Computed values

hybrid DFT (HSE06) gives Ir2SbAsS2 (P21, no. 4) (+4.5% shear deformation between [100] and [010]) (remark: doubtful) a hole eff. mass (directional harmonic avg.) of 0.408 mₑ.
hybrid DFT (HSE06) predicts that CuGaSi2O6 (R3, no. 146) (under 20 GPa pressure) (remark: doubtful) has a hole eff. mass (directional harmonic avg.) of 3.923 mₑ.
MGGAC gives As4Se2S3 (C2/c, no. 15) ([100] axis strained uniaxially by -1.2%) (remark: doubtful) a hole eff. mass (directional harmonic avg.) of 0.568 mₑ.
r2SCAN+D3(BJ) gives C4H4Cl2HgN2 (C2/c, no. 15) a hole eff. mass (directional harmonic avg.) of 1.621 mₑ, a G_Hill of 5.10 GPa, a modulus of elasticity (Hill average) of 13.92 GPa, an isotropic Poisson ratio (VRH) of 0.363 and a longitudinal sound velocity v_l (polycrystalline) of 2.621 km s⁻¹.
DFT (PBEsol) predicts that Ga2Al2NP3 (Cm) (+1% biaxial strain in the (100) plane) has a hole eff. mass (directional harmonic avg.) of 0.261 mₑ, an E(ε) − E(0) of 2.441 meV per atom and a mean in-plane normal stress in the tension-positive convention of 2.214 GPa.
DFT (PBEsol) gives ordered Rb0.8Cs0.2I (Immm, no. 71) a hole eff. mass (directional harmonic avg.) of 1.075 mₑ, a G_Hill of 5.05 GPa, a modulus of elasticity (Hill average) of 13.11 GPa, an isotropic Poisson ratio (VRH) of 0.297 and a longitudinal sound velocity v_l (polycrystalline) of 2.182 km s⁻¹.
rSCAN gives ordered Mg0.5Cd0.25Zn0.25O (P3m1, no. 156) (+1.2% (0001) biaxial strain) a hole eff. mass (directional harmonic avg.) of 1.088 mₑ.
DFT (LDA) gives SrPdSb2O6 (R3, no. 146) a hole eff. mass (directional harmonic avg.) of 4.454 mₑ.
TASK predicts that barium lead tin oxide (BaPbSn2O6) (R32, no. 155) (remark: doubtful) has a hole eff. mass (directional harmonic avg.) of 2.314 mₑ.
r2SCAN+rVV10 gives C4Cl4S3 (P-1, no. 2) (remark: doubtful) a hole eff. mass (directional harmonic avg.) of 3.729 mₑ.
r2SCAN+D3(BJ) gives Pb4H6Cl10Si4 (P-1, no. 2) ([100] axis strained uniaxially by -3.6%) (remark: doubtful) a hole eff. mass (directional harmonic avg.) of 5.524 mₑ.
SOGGA predicts that Rb2I3BrF2 (Amm2, no. 38) (0% unlike-species pairs, Amm2 ordering) has a hole eff. mass (directional harmonic avg.) of 1.068 mₑ.